First-principles data

Within r2SCAN+rVV10, a surface Al atom (bonded to 5 O; 3.6 Å below the adsorbate-free surface's top heavy atom) beside intact adsorbed Ti(OiPr)4 on amorphous Al₂O₃ with 7.2 OH groups/nm² (0.45 nm⁻² coverage) (remark: one small patch, and a learned potential made the glass; the surface is metastable, as it has a lower form; a bond of the surface opens) is found to have a shortest Al–O bond length of 1.78 Å and a length of the longest aluminum–oxygen bond of 1.89 Å.